formula  case  method  remark  result
adsorbate-free rutile GeO2(110)  etch step CH3F(g) → CH3 (on 1 O) + F (on 1 Ge) (CH3F breaking its C-F bond), 1.07 nm² surface cell  r2SCAN+rVV10  sensitive to the slab's thickness; charges from the smooth valence density  Bader charge of the reacting Ge atom at the transition state 2.59 e; Bader charge of the reacting O atom at the transition state -1.18 e; Bader charge of the reacting C atom at the transition state 0.01 e; Bader charge of the reacting F atom at the transition state -0.69 e
α-cristobalite SiO2(101) surface with 4.9 single silanol groups/nm²  reaction O-H* + GeF4 → O-GeF3* + HF (first ligand exchange), 1.63 nm² supercell  r2SCAN+rVV10  the saddle covers only part of the step; charges from the smooth valence density  Bader charge on the reacting Ge atom in the transition state 2.70 e; Bader charge on the reacting F atom in the transition state -0.74 e